DFT results

formula & symmetry & theory & volume [Å³ per atom] \\
\hline
Ca2HfO6Sn & No. 14 & r2SCAN meta-GGA & 12.5 \\
CuLu3O6 & No. 2 & r2SCAN meta-GGA & 12.2 \\
GaHfNiRu & No. 216 & r2SCAN meta-GGA & 14.6 \\
Al4Au3InLa2 & No. 115 & r2SCAN meta-GGA & 21.3 \\
Au5SrY4 & No. 123 & r2SCAN meta-GGA & 23.9 \\
BiCl6CsNa2 & No. 146 & r2SCAN+rVV10 & 29.1 \\
F6KNaSn2 & No. 146 & r2SCAN meta-GGA & 18.4 \\
Ag2ZnAl & Pmm2 & r2SCAN meta-GGA & 16.0 \\
KSc5Se8 & No. 12 & r2SCAN+rVV10 & 25.2 \\
C12H16N2O2S & P-1 & r2SCAN+rVV10 & 8.9 \\
I3In2K & No. 139 & r2SCAN+rVV10 & 41.5 \\
Cu2GeSTe2 & No. 44 & r2SCAN meta-GGA & 23.8 \\